Cu2ZnSnO4 (P4mm, no. 99), at 6 GPa | r2SCAN+D3(BJ) (remark: doubtful: the cell's symmetry or starting geometry may have kept it from a lower structure) | ΔV/V0 -12.99 %
ZnAl2CGe (P3m1, no. 156), at 4 GPa | PBE (remark: doubtful) | ΔV/V0 -9.490 %